* Ga2 O4 Zn1 (space group Pbam): r2SCAN maximum eigenvalue of the hole effective-mass tensor 2.044 mₑ, energy separation to the next band at the valence band maximum 0.26 eV
* cubic spinel ZnAl2S4: r2SCAN maximum eigenvalue of the hole effective-mass tensor 0.75 mₑ, energy separation to the next band at the valence band maximum 0.40 eV, minimum energy separation to the next conduction band for states near the CBM 0.00 eV, minimum splitting between the top two valence bands near the VBM 0.00 eV
* S2 Te1 (space group P-3m1): r2SCAN maximum eigenvalue of the hole effective-mass tensor 1.06 mₑ, energy separation to the next band at the valence band maximum 1.51 eV, minimum energy separation to the next conduction band for states near the CBM 0.94 eV, minimum splitting between the top two valence bands near the VBM 1.15 eV, valence-band complexity factor 4.3
* Fe2Ga2S5 (space group P-3m1): r2SCAN+rVV10 (remark: or more) maximum eigenvalue of the hole effective-mass tensor 50 mₑ